Computed values

1. 3C-SiC (110) contacted by LaZn5: r2SCAN with HSE06 band edges (remark: this method failed its lab check) electron barrier 0.72 eV, hole barrier 1.51 eV
2. tetragonal PdSe (001) with an orthorhombic CoGe2 (110) overlayer: r2SCAN+rVV10 (remark: this method failed a lab check: work of separation) work of separation 1.98 J/m²